DFT results

formula & system & method & remark & core-electron binding energy shift ΔCEBE of In 3d from the In mean in the defect-free film [eV] \\
\hline
amorphous InGaZnO₄ with a low mass density of 5.53 g cm⁻³ & In atom (with a share of the trapped electrons; neighbours O at 2.08, 2.18 and 2.18 Å; nearest metal In at 2.87 Å; 2.18 Å from the defect) at an O vacancy (charge 0; the missing O was bonded to 3 In and 1 Ga; nearest metals In at 2.2 Å, Ga at 2.2 Å, In at 2.4 Å, In at 2.8 Å and In at 3.0 Å) & r2SCAN ΔSCF & not checked against measurements; a learned potential made the glass & 0.56 \\
a-In₂O₃ & In atom (neighbours O at 2.11, 2.21, 2.22, 2.23, 2.45 and 2.51 Å; H at 1.92 Å; nearest metal In at 3.33 Å; 1.92 Å from the defect) at an O vacancy holding one H (charge -1; as H on metal; the missing O was bonded to 3 In; nearest metals In at 1.8 Å, In at 1.9 Å, In at 2.2 Å, In at 3.5 Å and In at 3.5 Å) & r2SCAN ΔSCF & not checked against measurements; a learned potential made the glass; it may ionize in a larger cell; metals trap two of the electrons, and in HSE06 such forms are almost never as stable as charge +1; without the cell's charged background, about 0.2 eV higher per unit of positive charge & -0.03 \\